Calculated properties

crystal, space group, case, functional, remark, average DOS within approximately ±0.4 eV of the Fermi level [states/eV per atom]
Nb3ZrO8, Cmmm, +2.4% biaxial strain in the (010) plane, DFT-r2SCAN, "doubtful: the average over energy may be far from the value at the Fermi level itself, and can even change the other way", 0.831